When a (110)-oriented surface of Sr2Nb2O7 (strontium pyroniobate) (space group #12) (5.6 Å film) is calculated with r2SCAN meta-GGA, the electron affinity (EA) is 2.24 eV. When Ag (Fm-3m) is measured, the work function is 4.6 eV. When a (311)-oriented surface of Ag (silver) (8.6 Å film) is calculated with HISS, the work function is 4.07 eV. When RbCdSbBr5Cl (space group P1) is calculated with PET-OMat-S (machine-learned potential), the speed of sound (shear waves, polycrystal) is 1.117 km s⁻¹ and the Debye temperature from elastic wave velocities is 109.9 K. We ran vdW-DF2 on a (110)-oriented surface of Rh5Ni (space group #123) (7.5 Å film) (remark: doubtful: it includes the strain energy of another functional's geometry) and found that its surface energy is 1.83 J/m².